Computed values

transition-state theory on RPBE//r2SCAN+rVV10 gives the reaction SH* → S* + H* (decomposition of an adsorbed fragment; the group's H moves to a surface Ge atom that is bonded to its site, and its S atom bonds to a surface Ge atom that is two bonds from its site) at neighbouring atoms of two dimers in one row (Ge-SH and Ge-H) on otherwise clean Ge(001)-2×1 (2.56 nm² cell) (remark: r2SCAN+rVV10 missed its lab check on barriers; a state with two lone dangling bonds may have a lower, spin-polarized form) a common logarithm of the reaction rate constant over the barrier (s⁻¹) at T = 300 °C of 2.4, a common logarithm of the reaction rate constant over the barrier (s⁻¹) at T = 400 °C of 3.9 and a common logarithm of the reaction rate constant over the barrier (s⁻¹) at T = 500 °C of 4.9. TASK on r2SCAN+rVV10 geometries gives a shorted capacitor of polar (Pca21) ZrO2 (001) between Ta(110) electrodes (8 cation planes thick, bcc Ta strained to fit the film, abrupt single-domain model, polarization counted from cubic fluorite) (remark: the same calculation in HSE06 missed its lab check) an electron Schottky barrier height with polarization pointing toward the interface of 1.70 eV. HSE06 hybrid DFT gives a N–S defect pair (N_C–S_C) in 4H-SiC (P63mc, hexagonal) (in its lowest form at each charge) (remark: not checked against measurements) a ΔE^f (q = 0, hydrostatic, ΔV/V0 = -1.5%) of 212 meV, a ΔE^f (q = 0, hydrostatic, ΔV/V0 = +1.5%) of -211 meV, a formation enthalpy change of the defect in charge state 0 with -2% equibiaxial strain in the (001) plane of 557 meV, a formation enthalpy change of the defect in charge state 0 with +2% equibiaxial strain in the (001) plane of -863 meV, a formation enthalpy change of the defect in charge state 0 with uniaxial loading along [100] to -1% strain, preferred orientation of 69 meV and a formation enthalpy change of the defect in charge state 0 with uniaxial loading along [100] to +1% strain, preferred orientation of -180 meV. harmonic transition-state theory on r2SCAN+rVV10//rev-vdW-DF2 predicts that bond scission RuO4* → RuO3* + O* on Ru/Si-terminated CsCl-structure RuSi(110) bearing 16.5 Ru per nm² (0.97 nm² cell) (remark: the same calculation in rev-vdW-DF2 missed its lab check on clean surfaces' barriers; the surface itself rearranges; may include the slab's own magnetism; it may split as it lands; the program warned about an electronic state; may be too fast, as any rise to the separated fragments isn't counted) has a log10 kf(200 °C) in s⁻¹ of 10.9, a log10 kf(300 °C) in s⁻¹ of 11.2 and a log10 kf(400 °C) in s⁻¹ of 11.4.